With MACE-MPA-0 (machine-learned potential), we obtain for SnZnTeO<sub>6</sub> [P312, #149] a formation energy from the elements of -1.4 eV atom⁻¹.
With rigid-ion Morse (force field), we obtain for TiGeO4 [I-4m2] (+1% biaxial strain in the (001) plane) an average volume per atom of 11 Å³/atom.
With mBEEF, we obtain for In<sub>2</sub>HgTeSe<sub>3</sub> [Cm, #8] an average volume per atom of 32 Å³/atom.
Calculations on In<sub>2</sub>S<sub>2</sub>Se [I4<sub>1</sub>md, #109] with GGA-PBEsol yield a static dielectric constant of 8.
Calculations on NbSi<sub>4</sub>GeC<sub>4</sub> [Cm, #8] with r²SCAN+SOC (remark: doubtful: it includes the strain energy of another functional's geometry) yield a formation energy from the elements of 0.1 eV atom⁻¹.
With r2SCAN meta-GGA, we obtain for NbVZrN<sub>3</sub> [P3m1, #156] (using the ZrTiNbN<sub>3</sub> cell parameters) an average nearest-neighbor distance of 2.186 Å and a ⟨d⟩ from the V site to its 6 NNs of 2.139 Å.
With GGA-PBEsol, we obtain for Cu<sub>2</sub>CaO<sub>3</sub> [Cmmm, #65] a computed band gap of 0.0 eV.
In the lab, unstrained GaN (2H, P63mc) shows a band gap of 3.39 eV (direct). With HSE06 hybrid DFT, we obtain for rock-salt GaN ((110)-plane biaxial strain: +1.5%) a computed min. direct gap of 3.778 eV, an E<sub>strain</sub> of 7.423 meV/atom and an avg. in-plane stress (+ = tension) of 8.312 GPa.
Calculations on ordered WSe<sub>0.5</sub>STe<sub>0.5</sub> [Cm, #8] with r²SCAN+rVV10 yield a ρ of 8.528 g/cm^3, an average nearest-neighbor distance of 2.478 Å, a cell parameter a of 27.18 Å, a b-axis length of 3.287 Å, a c lattice constant of 5.665 Å and a conventional unit cell angle β of 100.8 deg.
With r²SCAN+rVV10, we obtain for PdSeO<sub>3</sub> [P2<sub>1</sub>/m, #11] (-2.4% biaxial (001) strain at constant perpendicular cell length) an average nearest-neighbor distance of 1.780 Å, a minimum first-shell coordination distance d<sub>min</sub> of Pd of 2.003 Å and a first-shell Pd bond distance (max.) of 2.019 Å.
With GGA-PBEsol, we obtain for MgAuIn [F-43m] an average volume per atom of 22 Å³/atom.
Calculations on GaCdZr<sub>4</sub> [I422, #97] ([110] axis strained uniaxially by -1%) with r2SCAN meta-GGA (remark: without LO-TO splitting) yield a highest Γ-point phonon frequency of 239 cm^-1.